Computed values

1. CH₃-terminated Si(111) (one CH₃ per surface Si atom), O atom (in HO2Ru; bonded to Ru) of reacted RuO4 (split into HORu (with H from the slab, on C) and 3 × O (on Si)), θ = 0.87 nm⁻²: PBEsol ΔSCF on r²SCAN+rVV10 geometries (remark: not checked against measurements; other products may be lower; less sure, as electrons probably drifted into a level that the hole pulls down) core-level O 1s binding-energy shift (relative to O bonded to Ru in gaseous RuO4) -5.48 eV
2. initially clean Cu(111) with 6.1 O atoms added per nm², recoil ejection of CuO from the surface, CuO kicked as a unit along the outward surface normal, shared ligands included, bound by 9 Cu-Cu and 2 O-Cu bonds, Cu 1.13 Å below the topmost atom, 0.66 nm² supercell, T = 0 K, one 7.654 eV recoil trajectory: r²SCAN molecular dynamics force pulling the CuO back (at 125.3 fs) 1.98 eV/Å, force pulling the CuO back (at 165.8 fs) 0.58 eV/Å
3. hydroxylated (1̄11) surface of monoclinic HfO₂ with 2.3 terminal and 2.3 bridging OH groups per nm², C atom (in C6H15O3Ti; bonded to H, O and 2 C; one of 2 alike) of the adsorbed product of the step O-Ti(OiPr)3* + H2O → O-Ti(OH)(OiPr)2* + iPrOH (earlier: Ti(OiPr)4 binds at O-H and loses OiPr as iPrOH), θ = 0.76 nm⁻²: r²SCAN on r²SCAN+rVV10 geometries (remark: the product may have lower forms) Bader charge of C (ground state) 0.50 e, Bader charge of C (with the core hole, counting its charge) -0.58 e, adsorbate's gain of Bader electrons with the core hole (which overstates the charge transfer) 0.16, range of the initial-state C 1s shifts over the like atoms (highest less lowest) 0.27 eV
4. a-GaZnO (Ga:Zn = 5:1), O atom (bonded to 3 Ga; 3.78 Å from the defect) at an O vacancy (charge +2; the missing O was bonded to 2 Ga and 1 Zn; nearest metals Ga at 2.0 Å, Ga at 2.1 Å, Zn at 2.5 Å, Ga at 3.6 Å and Zn at 3.7 Å): r2SCAN (remark: such values missed their lab check; a learned potential made the glass) quadrupole coupling C_Q of ¹⁷O 5.93 MHz, field-gradient asymmetry η 0.44
5. α-cristobalite SiO₂(101) surface with 4.9 F atoms per nm², recoil ejection of SiF from the surface, kick 25° from the outward normal at a random open azimuth to the group SiF as a whole, which has 3 Si-O bonds to the surface and whose Si lies 1.45 Å below the highest atom, 1.63 nm² cell at 0 K: RPBE on r²SCAN geometries (remark: not checked against measurements) frozen-atom removal energy (to take neutral SiF far away with every atom frozen) 14.74 eV
6. amorphous phase of GeSe₂, reaction Se-Se + HCl → Se-Cl + H-Se of one molecule with one Se-Se bond, at a representative 2.35 Å bond whose attacked Se binds 1 Se and 1 Ge and whose leaving Se binds 1 Se and 1 Ge at 99° to the bond: transition-state theory on r²SCAN+rVV10 (remark: not checked against measurements; a learned potential made the glass; other bonds change too; rough, as the saddle's unstable mode wasn't resolved; no tunnelling or back reaction) log10 of the prefactor in s⁻¹ (including the zero-point term, 25 °C) 12.6, log10 of the rate constant in s⁻¹ (once the molecule is beside the bond, 400 °C) -0.5, log10 of the rate per bond in s⁻¹ (in equilibrium with the gas at 1 bar, 400 °C) -3.9, log10 of the prefactor in s⁻¹ (including the zero-point term, 400 °C) 12.1, log10 of the rate constant in s⁻¹ (once the molecule is beside the bond, 900 °C) 4.8, log10 of the rate per bond in s⁻¹ (in equilibrium with the gas at 1 bar, 900 °C) 0.1
7. Ga₂O₃ (amorphous), O atom (bonded to 3 Ga at 1.80 to 1.96 Å), defect-free, melt-quenched sample 6: r²SCAN with semicore states (remark: such values missed their lab check; a learned potential made the glass) quadrupole coupling C_Q of ¹⁷O 4.81 MHz
8. Si0.5Ge0.5(100)-(2×1), with one Cl on each dimer atom, F atom (bonded to Si of the surface) of reacted XeF2 (split into Xe (with no bond to the surface), F (on Ge and Si) and F (on Si)), coverage 0.82 per nm²: r²SCAN+rVV10 (remark: one random arrangement of the alloy; other products may be lower) bond length F-Si (to the surface) 1.65 Å, height above the adsorbate-free surface's top heavy atom -0.8 Å
9. P(ads) on the Mo (111) facet, P at 1.9 at./nm², strongest binding site: BEEF-vdW on rescaled rev-vdW-DF2 geometries (remark: the same calculation in rev-vdW-DF2 missed its lab check on pure metals) adsorption energy (P taken from gaseous PH3 minus 3/2 H2, negative if exothermic) -2.44 eV
10. low-density amorphous InGaZnO₄ (5.24 g/cm³), O atom (of a hydroxyl; neighbours In at 2.13 Å (which has 5 O), In at 2.19 Å (6 O); H at 0.987 Å; 0.99 Å from the defect) at interstitial H (charge +1; as a hydroxyl; nearest metals In at 2.6 Å, In at 2.6 Å, In at 2.9 Å, Ga at 3.1 Å and In at 3.1 Å), broadened by 1 eV, energy scale aligned to the experimental peak of ZnO: r²SCAN with half a core hole (remark: not checked against measurements; a learned potential made the glass) peak cross-section of the O K-edge absorption (1st of 2 peaks) 0.76 Mb, peak cross-section of the O K-edge absorption (2nd of 2 peaks) 1.65 Mb
11. interstitial oxygen close to the interface of o-Hf₀.₅Zr₀.₅O₂(100) with amorphous Al₂O₃, within amorphous Al₂O₃, 2.4 Å off interface 1, attached to 4 Al in charge state q = 0, to 3 Al in charge state q = -2: TASK (remark: one site in one model; a metastable level in HSE06; not converged with the cell's size; the same calculation in HSE06 missed its lab check) transition level above valence band of orthorhombic Hf0.5Zr0.5O2 (0/-1) 1.96 eV, transition level above valence band of orthorhombic Hf0.5Zr0.5O2 (-1/-2) 1.55 eV
12. In-Ga-Zn oxide (amorphous, 3:1:2 metal atomic ratio), O atom (bonded to 2 In and 1 Zn; 2.75 Å from the defect) at interstitial H (charge -1; as H on metal; nearest metals Zn at 1.7 Å, In at 1.8 Å, In at 2.8 Å, In at 2.8 Å and Ga at 3.4 Å): HSE06 on r²SCAN geometries (remark: such values missed their lab check; a learned potential made the glass; usually not the lowest form at this charge) quadrupole coupling C_Q of ¹⁷O 4.60 MHz
13. isolated Au adatom at the A step of stepped Pt(111) (square microfacet): transition-state theory on r²SCAN+rVV10 with PBEsol's prefactor (remark: this method missed its lab check on barriers; the slab's magnetism may be an artefact; the prefactor is assumed, and may be tenfold off) rate per path of descending the step by exchange (25 °C) 16 s⁻¹, rate per path of descending the step by exchange (100 °C) 2500 s⁻¹, rate per path of descending the step by exchange (250 °C) 800000 s⁻¹, rate per path of descending the step by exchange (400 °C) 2e+07 s⁻¹
14. exit-channel complex of the gas-phase MoCl₅ + Al(C₂H₅)₃ → Mo(C₂H₅)Cl₄ + Al(C₂H₅)₂Cl ligand exchange, spin doublet: ωB97X-D3(BJ) net spin population on the first reactant's atoms 1.05
15. the reaction CH2ICH* → CH2CH* + I* on W(110): harmonic transition-state theory on optB88-vdW//rev-vdW-DF2 (remark: the same calculation in rev-vdW-DF2 missed its lab check on barriers; the saddle is mainly another motion than the bond's breaking) log10 of the forward rate constant in s⁻¹ (200 °C) 12.0, log10 of the forward rate constant in s⁻¹ (300 °C) 12.1, log10 of the forward rate constant in s⁻¹ (400 °C) 12.1, log10 of the backward rate constant in s⁻¹ (300 °C, per site at unit coverages) -8.8
16. reaction [Cu(NO₃)(H₂O)₅]⁺ ⇌ [Cu(NO₃)(OH)(H₂O)₃] + H₂O + H⁺ in aqueous solution, ligand, in any protonation state: nitrate: ωB97M-V/SMD//B3LYP-D4 with 12 explicit outer waters (remark: this method missed its lab check; the method's mean absolute error on like measurements is 1.6 log units) pKa at 25 °C 4.2, standard Gibbs energy of reaction at 25 °C 24.3 kJ/mol
17. hydroxylated (1̄11)-oriented monoclinic ZrO₂ surface with 4.5 × 10¹⁴ bridging OH/cm², band of the bend of OH bonded to two Zr (the higher in wavenumber of 2 such; one mode per cell) at the reacting site before the step O-H* + O-HfCl3* → (O)2HfCl2* + HCl (earlier: HfCl4 binds at O-H and loses Cl as HCl), 1.3 nm² surface cell: r²SCAN+rVV10 (remark: not checked against measurements) infrared intensity (per cell, field normal to the surface) 0.2 km/mol
18. cubic Sc2O3 (Ia-3), Ru on Sc's site, on the 8a site with 6 O neighbours at a mean 2.12 Å, with the pure elements as reservoirs: r²SCAN with HSE06 band edges (remark: not checked against measurements) formation energy with Fermi level in mid gap 7.69 eV, most stable charge with Fermi level in mid gap 1 e
19. bare TiN(100), ordered monolayer of the phosphonic acid C11H23O3P (R-PO(OH)2 → RPO3H* + ½ H2, R = undec-10-enyl), 4.48 molecules per nm², 2 per cell: rev-vdW-DF2 number of gauche bonds in the tails 0 per cell, mean number of bonds to the surface 2 per molecule, mean bond length from the molecule's O to the surface's Ti 2.07 Å
20. sapphire (Al₂O₃), sulfur substitutional on oxygen (SO), orientationally averaged, 1×10²⁰ cm⁻³ defects in the +4 charge state, S displaced on relaxation into an interstitial–vacancy-like pair, without phonon–carrier scattering: PBEsol (partly with r²SCAN force constants) + T-matrix and Boltzmann transport (remark: the same calculation in r2SCAN missed its lab check on dopants that give free carriers; the defect's scattering is probably a little low) reduction of the lattice thermal conductivity at 300 K 38 %, added thermal resistivity at 300 K 17 m K/kW
21. gas-phase silylation reaction CrO₂Cl₂ + SiHCl₃ → CrO₂(SiCl₃)Cl + HCl: PW6B95-D3(BJ) on a saddle from the learned potential OrbMol-v2 (remark: not checked against measurements; DFT didn't confirm this saddle) transition-state electronic energy relative to the separated reactants (singlet path) 150.2 kJ/mol
22. Ca-doped polar orthorhombic HfO₂ (Pca2₁) with Ca on 6.25% of cation sites and charge-compensating vacancies on 3.12% of O sites, epitaxially strained to the (111) plane of the polar phase at 0% biaxial strain, in its own lowest-energy orientation, single Hf₃₀Ca₂O₆₂ SQS: r2SCAN (remark: not checked against measurements) shortest edge of the pseudocubic cell 5.036 Å, middle edge of the pseudocubic cell 5.104 Å, longest edge of the pseudocubic cell 5.253 Å
23. the reaction Al(C2H5)3F* + RuF4* → Al(C2H5)2F* + Ru(C2H5)F4* on Al/Ru-terminated RuAl(110): rev-vdW-DF2 (remark: this method puts whole depositions too far uphill; a bond is so stretched that an adsorbate may be little more than its pieces) reaction energy (each species adsorbed separately) -0.22 eV
24. magnesium-doped ZnS, hexagonal BN-like polymorph with planarity enforced, 41.7% cation-site doping, fully relaxed, single Zn₂₈Mg₂₀S₄₈ SQS: PBEsol (remark: not checked against measurements) energy relative to the wurtzite phase 208.5 meV per formula unit
25. a-InGaO (In:Ga = 1:1), O atom (bonded to 2 In and 1 Ga; 3.95 Å from the defect) at interstitial H (charge +1; as a hydroxyl; nearest metals Ga at 2.4 Å, In at 2.6 Å, In at 2.6 Å, In at 2.7 Å and In at 2.9 Å): r2SCAN (remark: such values missed their lab check; a learned potential made the glass; the sign means little, as η is near 1) quadrupole coupling C_Q of ¹⁷O 2.61 MHz, field-gradient asymmetry η 0.95
26. bilayer of MoSiGeN4 (N-Si-N-Mo-N-Ge-N from the bottom) on WSi2N4 in AbBcBbA AcCbCcA stacking, stacking listed bottom to top, anions in uppercase, layers strained to a common in-plane lattice constant: HSE06-D3(BJ) on r²SCAN+rVV10 geometries (remark: not checked against measurements; sensitive to the layer spacing, which this method didn't relax) energy relative to AbBcBbA BaAcAaB stacking 122.81 meV per unit cell
27. protolytic elimination of HCl from TaCl₄F + HF to form TaCl₃F₂ in the gas phase: transition-state theory with Eckart tunneling on PW6B95-D3(BJ)//ωB97X-D3(BJ) (remark: the same calculation in ωB97M-V missed its lab check on rates; overstated, as the saddle lies below the reactants) log10 of the rate constant in cm³ molecule⁻¹ s⁻¹ (100 °C, high-pressure limit) -13.0, log10 of the rate constant in cm³ molecule⁻¹ s⁻¹ (200 °C, high-pressure limit) -13.0, log10 of the rate constant in cm³ molecule⁻¹ s⁻¹ (300 °C, high-pressure limit) -12.9, log10 of the rate constant in cm³ molecule⁻¹ s⁻¹ (400 °C, high-pressure limit) -12.8
28. a-InGaO (In:Ga = 3:1), O atom (of a hydroxyl; neighbours Ga at 2.05 Å (which has 5 O), In at 2.20 Å (6 O), In at 2.47 Å (5 O); H at 1.000 Å; 1.0 Å from the defect) at interstitial H (charge +1; as a hydroxyl; nearest metals Ga at 2.4 Å, In at 2.6 Å, In at 2.7 Å, In at 2.9 Å and In at 3.1 Å): r²SCAN with a full core hole (remark: such values missed their lab check; a learned potential made the glass) shift of the onset of the O K-edge absorption (relative to the same atom without the defect) 1.57 eV, shift of the centroid of the O K-edge absorption (relative to the same atom without the defect) 0.71 eV
29. Ti(N(CH3)2)2Cl2 adsorbed on Si-terminated C54-TiSi2(111) precovered with 8.8 Cl per nm², 1.36 nm² cell: optB88-vdW//rev-vdW-DF2 (remark: the same calculation in rev-vdW-DF2 missed its lab check on clean surfaces; the surface itself rearranges; the layer rearranges into a lower form than its reference; the search may have missed a lower arrangement of the layer; may include a further rebuilding of the surface; it binds differently on the clean surface) change in adsorption energy from the clean surface (positive if weaker) 1.05 eV
30. BH3 adsorbed on Ru(0001) precovered with 23.6 B per nm², 1.02 nm² cell: rev-vdW-DF2 (remark: the surface itself rearranges; the layer rearranges into a lower form than its reference; the search may have missed a lower arrangement of the layer) net Bader charge on the adsorbate -0.21 e, work function change on adsorption -0.10 eV, highest harmonic wavenumber of the adsorbate 2593 cm-1
31. bare Al(111) surface, Cl atom (bonded to Ta; Cl-Ta 2.43 Å) of intact adsorbed TaCl5, θ = 0.91 nm⁻²: r²SCAN+rVV10 height above the adsorbate-free surface's top heavy atom 2.7 Å
32. near-interface N dangling bond back-bonded to two Si for Si₂N₂O on Si(001), 4.7 Å into the amorphous Si2N2O from interface 2, total charge 0, reaction: N• + H2 → N-H + H: r²SCAN+rVV10 (remark: one path at one site in one model; the released atom ends up bonded, not free; not checked against measurements) reverse barrier 1.02 eV